Calculated properties

freestanding (111)-oriented film of R3-phase HfO2 (5 cation layers thick), indexed on a 5.1 × 5.1 × 5.1 Å cell, with 2 × (O replaced by NH) on each face per 44 Å² cell, faces named by its polarization as cut | r2SCAN+rVV10 (remark: not checked against measurements) | energy of the parent bulk crystal relative to the bulk monoclinic (P21/c) phase: 189.1 meV per cation
Sn atom inserted into amorphous Ta3N5, charge +2, Fermi level at the gap centre, ⟨lowest-energy site⟩ averaged over the simulation cells | r²SCAN (remark: not checked against measurements; a learned potential made the glass) | formation energy in the Sn-rich limit (bulk Sn reference): -0.71 eV | solution energy referenced to the isolated Sn atom: -3.84 eV
amorphous InGaZnO_x (In/Ga/Zn molar ratio 4/1/1), O atom (bonded to 3 In at 2.03 to 2.17 Å), defect-free, melt-quenched sample 6 | LAK on r2SCAN geometries (remark: such values missed their lab check; a learned potential made the glass) | ¹⁷O C_Q: 4.44 MHz
SiO2 on 4H-SiC(0001) and (000-1), C atom (bonded to 4 Si at 1.86 to 1.91 Å; 3.1 Å from the defect's centre; 3.8 Å into the 4H-SiC from the interface at the Si face (0001) of 4H-SiC) at a C vacancy (charge +2; 6.4 Å into the 4H-SiC from the interface at the Si face (0001) of 4H-SiC) in a stack | PBEsol ΔSCF on HSE06 geometries (remark: atoms' shifts narrowly missed their lab check; one small model of the interface) | C 1s core-level shift relative to the same atom in the defect-free structure: 0.84 eV | initial-state contribution to the C 1s core-level shift relative to the same atom without the defect: 0.99 eV | C 1s chemical shift due to final-state effects, relative to the same atom in the defect-free system: -0.15 eV
SiC (polytype 3C, space group F-43m, dopant Be, C-site dopant occupancy 3.12%, concentration 1.5×10²¹ cm⁻³), ordered doping, neutral -42m-symmetry centers, lattice parameters constrained to undoped r2SCAN values, excluding spin-orbit coupling | r²SCAN (remark: not checked against measurements; another form is close in energy, and other methods may prefer it; the valence band edge is ill-defined) | calculated centre of gravity of the lowest minority-spin impurity band in the gap above the valence-band edge: 0.79 eV | calculated bottom of the lowest in-gap impurity band (minority spin) above the VBM: 0.52 eV | calculated E_top − E_VBM of the lowest minority-spin in-gap impurity band: 1.06 eV | occupancy f of the lowest minority-spin impurity band (IB) in the gap: 100 % | localisation on the Be atom of the lowest minority-spin in-gap impurity band: 25 % | lowest minority-spin in-gap IB weight on Be's neighbors: 28 %
outward diffusion of H at the TiN(100) surface, most weakly bound atom of a 9.8 atoms/nm² H adlayer (7 per cell), the rest remaining adsorbed, from its most stable site at a depth of 2.15–4.3 Å to its most stable subsurface site within 2.15 Å of the surface | BEEF-vdW on rescaled rev-vdW-DF2 geometries (remark: not checked against measurements) | overall energy barrier without zero-point correction: 0.43 eV
periclase (magnesia), Li_Mg-N_O complex, charge +1, spin 1/2, about C1 symmetry, nucleus: O with 5 Mg at 2.02 to 2.07 Å and 1 Li at 2.22 Å, 2.74 Å from the atom with the most spin | r2SCAN on HSE06 geometries (remark: this charge is never the stable one; in a test radical the isotropic part was over 25% off the all-electron value) | ¹⁷O isotropic hyperfine coupling constant: -3.70 MHz | anisotropic part b of the ¹⁷O hyperfine interaction (A∥ = a_iso + 2b): -3.98 MHz
PtSi [Pnma], free-standing 1.17 nm diameter [100] nanowire, 40 atoms per repeat, as Pt20Si20 | PBEsol on rescaled r2SCAN geometries (remark: not checked against measurements; partly reconstructed from the ideal cut) | formation energy per atom relative to the parent bulk crystal at 0 K: 0.514 eV per atom | surface excess energy based on nominal area at 0 K: 1.61 J m-2